{"formula": "Ga2B3N5", "sg": "Cm", "case": "neutral N vacancy (site 5 of 5), 30-atom cell, from the pure elements", "xc": "r²SCAN", "energy of formation [eV]": 4.8}
{"formula": "fct CoPt", "case": "Sc(Co), sublattice concentration 1/16", "xc": "HSE06", "maximum spin magnetic moment on a single atom [μ_B]": 2.431}
{"formula": "Hf12Co3Pt", "sg": "Fm-3", "xc": "BEEF-vdW", "atomic volume [Å³ per atom]": 19}
{"formula": "ordered Hf1.5Zr0.5N", "sg": "No. 164", "case": "W(Zr), sublattice concentration 1/6", "xc": "r2SCAN+SOC", "DOS within ~0.4 eV of EF [states/eV per atom]": 0.569}
{"formula": "Cu2NiPd4", "sg": "C2/m", "xc": "PBEsol", "calculated VBM–CBM gap [eV]": 0.0}
{"formula": "Hf3Te2", "sg": "No. 139", "case": "atomically thin sheet, layer count 1", "xc": "SevenNet-0 (machine-learned potential)", "remark": "doubtful: it includes the strain energy of another functional's geometry", "E_f [eV atom⁻¹]": -0.6}
{"formula": "Au2Cu8Si", "sg": "No. 12", "case": "(100)-oriented surface, 19.0 Å thick film", "xc": "r²SCAN", "mean nearest-neighbor separation [Å]": 2.487, "distance between the top and bottom atomic planes of the slab [Å]": 18.25, "minimum interatomic distance [Å]": 2.381}
{"formula": "GaB4P5", "sg": "No. 160", "xc": "HSE06", "DOS within ~0.4 eV of EF [states/eV per atom]": 0.034}
{"formula": "LaAgSe2O8", "sg": "No. 164", "xc": "PBEsol", "remark": "doubtful: two programs disagree under PBEsol", "hole eff. mass (directional harmonic avg.) [m0]": 3.802}
{"formula": "TiHg2Cd", "sg": "No. 123", "case": "neutral V(Hg), 32-atom cell, chemical potentials of the pure elements", "xc": "PET-OMat-S (machine-learned potential)", "energy of formation [eV]": 0.9}
{"formula": "Pt2NiAg", "sg": "No. 123", "xc": "EAM (force field)", "bulk modulus B [GPa]": 175}
{"formula": "Hf2ZrNi", "sg": "No. 62", "case": "(001)-oriented surface, 8.6 Å thick film", "xc": "PBEsol", "work function [eV]": 3.7}
{"formula": "Hf5Pd3", "sg": "No. 123", "xc": "PBEsol", "bulk modulus B [GPa]": 147}
{"formula": "MgYPdAu", "case": "(110) slab, around 12 Å in thickness", "xc": "HSE06", "DOS within ~0.2 eV of EF [states/eV per atom]": 0.542}
{"formula": "Cd5HgS4Se2", "sg": "No. 156", "case": "Ag(Hg), sublattice concentration 1/4", "xc": "HSE06", "remark": "doubtful: a missing or small moment may come from starting with too little spin, or none", "calculated max. energy gap near EF [eV]": 1.247, "total spin moment per cell [μ_B]": 0.000, "maximum spin magnetic moment on a single atom [μ_B]": 0.000}
{"formula": "V5MnRu4", "sg": "P4/mmm", "case": "(110) surface, 8.3 Å film", "xc": "r2SCAN+rVV10", "DOS within ~0.2 eV of EF [states/eV per atom]": 0.856}